First-principles data

Crystal  Space group  Method  Result
orthorhombic In$_4$Au  Ccce  r²SCAN  colour parameter L* 93; a* value 0.00; colour coordinate b* 0.00; CIELAB chroma C* 0.00
orthorhombic FeBa$_3$S$_5$  Pnma  r²SCAN+rVV10  density of states at the Fermi energy 0.24 per eV per atom
monoclinic NiCo$_2$Fe$_8$  C2/m  r²SCAN  elastic constant C$_{44}$ 124 GPa; elastic constant C$_{55}$ 124 GPa; elastic constant C$_{66}$ 125 GPa; elastic constant C$_{15}$ 20.8 GPa; elastic constant C$_{25}$ -0.2 GPa; elastic constant C$_{35}$ -21.2 GPa
hexagonal Ga$_3$RuNi$_2$Zr$_3$  P$\bar{6}$2m  r²SCAN  absorptive part of the interband relative permittivity at 3 eV 22; absorptive part of the interband relative permittivity at 5 eV 8.9